Simulation summary

| Formula | Space group | Theory | Result | experimental value |
|---|---|---|---|---|
| orthorhombic SmNiGa2 | Cmmm | DFT-r2SCAN | theoretical density 7.86 g cm⁻³; decomposition energy (negative if stable) -25 meV/atom; Fermi-level density of states 0.51 per eV per atom | - |
| triclinic Li7W5O16 | P1 | r2SCAN+U | theoretical density 6.94 g cm⁻³; decomposition energy (negative if stable) 57 meV/atom | - |
| Mo2(PO4)3 | P1 | r2SCAN+U | theoretical density 3.35 g cm⁻³; decomposition energy (negative if stable) 17 meV/atom | - |
| orthorhombic La2SnS5 | Pbam | DFT-PBEsol | theoretical density 5.30 g cm⁻³; decomposition energy (negative if stable) -27 meV/atom; Fermi-level density of states 0.02 per eV per atom | - |
| trigonal Bi2SbSe3 | P-3m1 | DFT-r2SCAN | theoretical density 6.97 g cm⁻³; decomposition energy (negative if stable) 3 meV/atom; cohesive energy 2.80 eV per atom; Fermi-level density of states 0.03 per eV per atom | - |
| RbSr2Nb3O10 | P4/mbm | DFT-r2SCAN | theoretical density 4.98 g cm⁻³; decomposition energy (negative if stable) -18 meV/atom; cohesive energy 6.32 eV per atom | - |
| Sr2IrO5 | Pnma | DFT-r2SCAN | theoretical density 6.87 g cm⁻³; decomposition energy (negative if stable) 2 meV/atom; cohesive energy 5.18 eV per atom | - |
| monoclinic Cu8Mg4Ge4NTe15 | Cm | HSEsol | theoretical density 5.60 g cm⁻³; decomposition energy (negative if stable) 84 meV/atom | - |
| Mn2FeSi | F-43m | DFT-PBEsol | theoretical density 7.65 g cm⁻³; decomposition energy (negative if stable) -35 meV/atom; Fermi-level density of states 0.12 per eV per atom | - |
| tetragonal Pr2HoSi2 | P4/mbm | DFT-r2SCAN | theoretical density 6.44 g cm⁻³; decomposition energy (negative if stable) -15 meV/atom; Fermi-level density of states 0.69 per eV per atom | - |
| trigonal AgAuSc2O4 | P-3m1 | DFT-r2SCAN | theoretical density 6.90 g cm⁻³; decomposition energy (negative if stable) 16 meV/atom; cohesive energy 5.68 eV per atom | - |
| tetragonal LaIr2GaSi | P4/nmm | DFT-r2SCAN | theoretical density 11.38 g cm⁻³; decomposition energy (negative if stable) -36 meV/atom; cohesive energy 6.15 eV per atom; Fermi-level density of states 0.62 per eV per atom | - |
| hexagonal LuSiB | P-6m2 | DFT-PBEsol | theoretical density 8.66 g cm⁻³; decomposition energy (negative if stable) -4 meV/atom; Fermi-level density of states 0.15 per eV per atom | - |
| Ni3Ir2 | R-3m | DFT-r2SCAN | theoretical density 14.98 g cm⁻³; decomposition energy (negative if stable) 58 meV/atom; cohesive energy 5.60 eV per atom; Fermi-level density of states 1.04 per eV per atom | - |
| tetragonal Ca3MgSe4 | P4/mmm | r2SCAN+rVV10 | theoretical density 3.90 g cm⁻³; decomposition energy (negative if stable) 34 meV/atom; cohesive energy 4.49 eV per atom | - |
| SnGeTe3 | P-31m | r2SCAN+rVV10 | theoretical density 5.97 g cm⁻³; decomposition energy (negative if stable) -17 meV/atom; cohesive energy 3.14 eV per atom; Fermi-level density of states 0.44 per eV per atom | - |
| tetragonal Ba3Hf2O7 | I4/mmm | r2SCAN+U | theoretical density 7.70 g cm⁻³; decomposition energy (negative if stable) -1 meV/atom | - |
| orthorhombic diphosphorus pentoxide (P2O5) | Fdd2 | DFT-r2SCAN | theoretical density 2.66 g cm⁻³; decomposition energy (negative if stable) 7 meV/atom; cohesive energy 5.11 eV per atom | density = 2.72 g/cm³ (O-form, orthorhombic); P4O10 (phase not stated): cohesive energy = 6734.3 kJ/mol, or 4.9855 eV per atom (enthalpy of atomisation at 298 K) |
| trigonal Bi2FeO6 | P321 | r2SCAN+U+rVV10 | theoretical density 8.22 g cm⁻³; decomposition energy (negative if stable) 45 meV/atom; Fermi-level density of states 0.19 per eV per atom | - |
| L21 Ru2MnSn | - | DFT-r2SCAN | theoretical density 10.44 g cm⁻³; decomposition energy (negative if stable) -96 meV/atom; cohesive energy 4.99 eV per atom; Fermi-level density of states 0.61 per eV per atom | - |
| cubic Gd3ZnO | Pm-3m | DFT-r2SCAN | theoretical density 8.43 g cm⁻³; decomposition energy (negative if stable) 79 meV/atom; cohesive energy 4.58 eV per atom; Fermi-level density of states 0.52 per eV per atom | - |
| tetragonal Pb2IrO6 | P42/mnm | DFT-r2SCAN | theoretical density 9.88 g cm⁻³; decomposition energy (negative if stable) 53 meV/atom; cohesive energy 4.25 eV per atom | - |
| monoclinic RbNbSBr4 | C2 | DFT-r2SCAN | theoretical density 3.82 g cm⁻³; decomposition energy (negative if stable) 17 meV/atom; cohesive energy 3.54 eV per atom | - |
| rhombohedral Ca3Pd2 | R-3 | BEEF-vdW | theoretical density 4.10 g cm⁻³; Fermi-level density of states 0.42 per eV per atom | - |
| orthorhombic Cs2ZrO(P2O7) | Pnma | DFT-r2SCAN | theoretical density 3.55 g cm⁻³; decomposition energy (negative if stable) 110 meV/atom; cohesive energy 5.52 eV per atom | - |
| monoclinic LaIn7Ga24O48 | Cm | B3LYP | theoretical density 5.64 g cm⁻³; decomposition energy (negative if stable) 105 meV/atom | - |
| triclinic Y17Zr6TiO36 | P1 | DFT-r2SCAN | theoretical density 5.19 g cm⁻³; decomposition energy (negative if stable) 86 meV/atom; cohesive energy 7.18 eV per atom | - |
| monoclinic Ag24VSb7S32 | Cm | r2SCANh | theoretical density 4.89 g cm⁻³; decomposition energy (negative if stable) 2 meV/atom | - |
| Li3LaPt2 | C2/m | DFT-r2SCAN | theoretical density 8.28 g cm⁻³; decomposition energy (negative if stable) 16 meV/atom; cohesive energy 4.04 eV per atom; Fermi-level density of states 0.39 per eV per atom | - |
| tetragonal MgIr4B4 | P42/n | DFT-r2SCAN | theoretical density 12.44 g cm⁻³; decomposition energy (negative if stable) 56 meV/atom; cohesive energy 6.42 eV per atom; Fermi-level density of states 0.44 per eV per atom | - |
| tetragonal Mg4Zr | I4/mmm | DFT-r2SCAN | theoretical density 2.81 g cm⁻³; decomposition energy (negative if stable) 16 meV/atom; cohesive energy 2.50 eV per atom; Fermi-level density of states 0.48 per eV per atom | - |
| orthorhombic Hf24Ge15Bi | Imm2 | DFT-r2SCAN | theoretical density 12.17 g cm⁻³; decomposition energy (negative if stable) 24 meV/atom; cohesive energy 6.04 eV per atom; Fermi-level density of states 0.54 per eV per atom | - |